Calculated properties

ordered ReS₀.₅Se₁.₅ in P1̄, No. 2 was studied in rVV10, where its bulk modulus B equals 54 GPa.
A neutral Zn-on-Ga antisite (site 1 of 3) in Ca2Cu3ZnGa4 in P-4m2 (30-atom cell) was studied in HSE12s, where its D(E) averaged from about 0.4 eV below to about 0.4 eV above E_F equals 0.341 states/eV per atom.
A Se dopant on a P site (Se_P) (5-fold site) in Ir₂La₂P₃Pt₂ in I4̄m2, No. 119 (1 out of 12) was studied in r²SCAN, where its D(E) averaged from about 0.4 eV below to about 0.4 eV above E_F equals 0.353 states/eV per atom.
Cu₂₁Ge₂Si in Immm, No. 71 was studied in r²SCAN, where its V/N equals 11.7 A^3/atom.
The (010) surface of CoPTe in P21/c (14.4 Å film) was studied in DFT-LDA, where its WF equals 4.95 eV.
The (112̄0) surface of LaScSe₂ in R3̄m, No. 166 (slab thickness = 15.9 Å) was studied in r2SCAN+D3(BJ)+SOC, where its D(E) averaged from about 0.2 eV below to about 0.2 eV above E_F equals 0.651 states/eV per atom.
A neutral W antisite on the Rh site (W_Rh) (next to 4 Co, 4 Rh and 4 Ti) in Co₃Rh₃TiW in P4̄m2, No. 115 (32-atom host supercell) was studied in r²SCAN, where its D(E) averaged from about 0.4 eV below to about 0.4 eV above E_F equals 0.767 states/eV per atom.
GeSi₅W₃ in I4mm, No. 107 was studied in GGA-PBEsol, where its V/N equals 13.6 A^3/atom.
Within PBEsol+DMFT, the (101) surface of SrMnSb2 in P4/nmm (8.1 Å film) (remark: not the ground state) is found to have a largest screened d-shell local moment in the paramagnetic phase of 3.177 μ_B and a maximum instantaneous local moment of a d shell of 3.391 μ_B.
Ni2CuIn in I-4m2 was studied in GGA-PBEsol, where its C13 equals 147.0 GPa, its C33 equals 198.9 GPa, its C44 equals 77.06 GPa, its ν_H equals 0.359, its aggregate compressional wave velocity V_P equals 4.917 km/s and its polycrystalline transverse sound velocity equals 2.304 km/s.
A neutral missing P atom (v_P) (next to 6 Pd and 3 Sc) in PPdSc in P31m, No. 157 (27-atom host supercell) was studied in HSE, where its D(E) averaged from about 0.4 eV below to about 0.4 eV above E_F equals 0.160 states/eV per atom.
B₇Nb₆Pt in P1, No. 1 (short dopant–dopant distance) was studied in r2SCAN+SOC, where its D(E) averaged from about 0.4 eV below to about 0.4 eV above E_F equals 0.314 states/eV per atom.
A Si dopant on an As site (Si_As) in ordered Ba₀.₅Ca₀.₅As in P6̄m2, No. 187 (1 out of 16) was studied in SCAN0, where its total magnetic moment per cell equals 1 μ_B and its largest atomic spin magnetic moment equals 0.172 μ_B.
A Mo dopant on a Mn site (Mo_Mn) in β-Al₉Mn₃Si (1 out of 6) was studied in DFT-LDA (remark: doubtful: the moment doesn't fit the electron count, so bands are partly filled on this k-mesh), where its total magnetic moment per cell equals 3.567 μ_B and its largest atomic spin magnetic moment equals 1.074 μ_B.
Ba₆N₆ORu₂ in R3̄, No. 148 was studied in EV93, where its calculated energy band gap equals 0.00 eV.
Co₄Ga₅Rh in P4/mmm, No. 123 was studied in PBEsol+SOC, where its D(E) averaged from about 0.2 eV below to about 0.2 eV above E_F equals 0.560 states/eV per atom, its largest atomic spin magnetic moment equals 0.180 μ_B and its magnitude of the largest atomic orbital magnetic moment equals 0.011 μ_B.